First-principles data

alpha-phase Al₂O₃ with a clean exposed (11̄02) plane, ordered monolayer of the sulfonic acid C6H6O3S (R-SO3H → RSO3* + H*, R = phenyl, H* on a surface anion), 2.74 molecules per nm², 2 per cell; BEEF-vdW on rev-vdW-DF2 geometries (remark: this kind of calculation missed its lab check; such changes were mostly too negative); coating-induced work function change Δφ from the vacuum level shift under flat-band conditions: -0.74 eV